Within DFT (r2SCAN), a sheet of Y3I2Cl (remark: doubtful: the cell and its end members may not have kept one structure) is found to have an E_mix (reference: YCl and YI sheets of the same type) of -9.073 meV per atom.